Calculated properties

We ran DFT-r2SCAN on Mg2AgAu4In (space group R-3m) and found that its N_4d(EF) of Ag in states/(eV·Ag atom) is 0.041, its N_5d(EF) of Au in states/(eV·Au atom) is 0.054, its N_5s(EF) of In in states/(eV·In atom) is 0.099 and its N_5p(EF) of In in states/(eV·In atom) is 0.40. We ran DFT-r2SCAN on V2CAs MAX phase and found that its N_3d(EF) of V in states/(eV·V atom) is 1.03, its N_2p(EF) of C in states/(eV·C atom) is 0.067, its N_4s(EF) of As in states/(eV·As atom) is 0.019 and its N_4p(EF) of As in states/(eV·As atom) is 0.14. When In3Cs2 (space group I4/mmm) is calculated with DFT-r2SCAN, the N_5s(EF) of In in states/(eV·In atom) is 0.010 and the N_5p(EF) of In in states/(eV·In atom) is 0.037. We ran DFT-r2SCAN on Mg2Ca5 (space group R-3m) and found that its N_3d(EF) of Ca in states/(eV·Ca atom) is 0.79. When Zr4CoCuP2 (space group Pm) is calculated with DFT-r2SCAN, the N_4d(EF) of Zr in states/(eV·Zr atom) is 0.72, the N_3d(EF) of Co in states/(eV·Co atom) is 0.60, the N_3d(EF) of Cu in states/(eV·Cu atom) is 0.13 and the N_3p(EF) of P in states/(eV·P atom) is 0.076. When ZnZr2Mg2 (space group I4/mmm) is calculated with DFT-r2SCAN, the N_4d(EF) of Zr in states/(eV·Zr atom) is 1.13 and the N_3d(EF) of Zn in states/(eV·Zn atom) is 0.013. When Pt3Hf2 (space group I4/mmm) is calculated with DFT-r2SCAN, the N_5d(EF) of Hf in states/(eV·Hf atom) is 0.48 and the N_5d(EF) of Pt in states/(eV·Pt atom) is 0.16. When Zr2SiAsSe2 (space group P-4m2) is calculated with r²SCAN+rVV10, the N_4d(EF) of Zr in states/(eV·Zr atom) is 0.59, the N_3p(EF) of Si in states/(eV·Si atom) is 0.14, the N_4s(EF) of As in states/(eV·As atom) is 0.054, the N_4p(EF) of As in states/(eV·As atom) is 0.10 and the N_4p(EF) of Se in states/(eV·Se atom) is 0.10. When Zn2PtY2 (space group C2/m) is calculated with DFT-r2SCAN, the N_4d(EF) of Y in states/(eV·Y atom) is 1.06, the N_5d(EF) of Pt in states/(eV·Pt atom) is 0.13 and the N_3d(EF) of Zn in states/(eV·Zn atom) is 0.011. We ran r²SCAN+rVV10 on Bi12Ir4Ba (space group Im-3) and found that its N_5d(EF) of Ba in states/(eV·Ba atom) is 0.25, its N_5d(EF) of Ir in states/(eV·Ir atom) is 0.57, its N_6s(EF) of Bi in states/(eV·Bi atom) is 0.077 and its N_6p(EF) of Bi in states/(eV·Bi atom) is 0.26. When Th2YCs3Te6 (space group C2/m) is calculated with r²SCAN+rVV10, the N_4d(EF) of Y in states/(eV·Y atom) is 1.06, the N_6d(EF) of Th in states/(eV·Th atom) is 1.55, the N_5f(EF) of Th in states/(eV·Th atom) is 0.41, the N_5s(EF) of Te in states/(eV·Te atom) is 0.004 and the N_5p(EF) of Te in states/(eV·Te atom) is 0.089. We ran DFT-r2SCAN on AlNiFeTa (space group F-43m) and found that its N_5d(EF) of Ta in states/(eV·Ta atom) is 0.31, its N_3d(EF) of Fe in states/(eV·Fe atom) is 0.18, its N_3d(EF) of Ni in states/(eV·Ni atom) is 0.16 and its N_3p(EF) of Al in states/(eV·Al atom) is 0.093.